r2SCAN predicts that InVO4 (space group I41/a, No. 88) has a crystal density of 5.81 g/cc, a formation energy with respect to competing phases of 47 meV per atom and a cohesive energy (E_coh) of 5.31 eV/atom. Experimentally, InVO4 (phase not stated) has a density of 4.61 g/cm³ (crystalline phase).
r2SCAN predicts that CsCl-type RhZn (no spin) has an enthalpy of formation of -0.44 eV/atom.
r2SCAN gives PbScF7 (space group P-1, No. 2) a shear modulus μ of 26 GPa and a Young's modulus of elasticity of 60 GPa.
r2SCAN predicts that half-Heusler LiMgBi (space group F-43m, No. 216) has an enthalpy of formation of -0.36 eV/atom.
r2SCAN predicts that Fe2CoCu (space group P4/mmm, No. 123) has a net spin moment of 1.94 μ_B/atom.
r2SCAN+rVV10 predicts that AlTiS3 (space group P-1, No. 2) (remark: the magnetic order is undecided) has a net spin moment of 0.00 μ_B/atom.
r2SCAN+U gives Mg10Mn2V3O15 (space group Cm, No. 8) a maximum local moment m_max of 4.20 Bohr magnetons, a μ_0M of 0.00 T and an energetic preference for ferromagnetism over the lowest-lying alternative ordering of -118 meV per magnetic atom.
r2SCAN+rVV10 gives GeRu2O7 (space group P21/m, No. 11) an enthalpy of formation of -1.25 eV/atom.
r2SCAN gives AuBO3 (space group C2) (no spin) a calculated band gap of 2.24 eV.
r2SCAN gives MgFe2Ir4Al (space group P4mm, No. 99) a net spin moment of 0.00 μ_B/atom.
r2SCAN+rVV10 gives PtGa2SiS6 (space group C2/c) a net spin moment of 0.00 μ_B/atom.
r2SCAN+rVV10 gives LaTa2NbN6 (space group P-1, No. 2) an enthalpy of formation of -1.44 eV/atom.
r2SCAN predicts that ScOsO4 (space group P21212, No. 18) has a crystal density of 7.35 g/cc, a formation energy with respect to competing phases of 17 meV per atom and a cohesive energy (E_coh) of 6.16 eV/atom.
r2SCAN predicts that the CO2(001) surface (space group P42/mnm, No. 136) has a surface energy σ of 0.06 J m-2.
r2SCAN+rVV10 predicts that PdSe (space group R-3m, No. 166) has a net spin moment of 0.00 μ_B/atom.
r2SCAN+rVV10 gives CuTi2SbO6 (space group P31m) a crystal density of 4.48 g/cc, a formation energy with respect to competing phases of 96 meV per atom and a cohesive energy (E_coh) of 5.79 eV/atom.
r2SCAN predicts that the E-phase TiNiSi(201) surface (no spin) has a workfunction of 4.18 eV.
HSE06 gives MoSbO4 (space group P-421m, No. 113) an enthalpy of formation of -1.51 eV/atom.
r2SCAN gives Cr3Ni2C (space group P4132, No. 213) a shear modulus μ of 99 GPa and a Young's modulus of elasticity of 245 GPa.
r2SCAN predicts that CaIr5 (space group P6/mmm, No. 191) has a volume per atom of 17.3 Å^3/atom.
r2SCAN+rVV10 gives LaMnAsTe (space group Pmmn, No. 59) a net spin moment of 0.00 μ_B/atom.
r2SCAN predicts that BaLa2Ga2As4 (space group P21/c, No. 14) has a crystal density of 5.64 g/cc, a formation energy with respect to competing phases of 42 meV per atom and a cohesive energy (E_coh) of 4.23 eV/atom.
r2SCAN+U gives MnSi2B2O8 (space group P-3) a volume per atom of 10.0 Å^3/atom.
r2SCAN gives the TiTa2W2B4C3(20-25) surface (space group P-6m2, No. 187) a surface energy σ of 3.37 J m-2.